Simulation summary

- SrAu6Si (space group R-3m), (10-10) surface, 7.7 Å film: r2SCAN+rVV10 (remark: doubtful: it includes the strain energy of another functional's geometry) E_surf 0.8 J m-2
- MnRu₃V₂ (space group P4/mmm): MACE-MPA-0 (machine-learned potential) (remark: not the ground state) mean atomic volume 14 Å³ per atom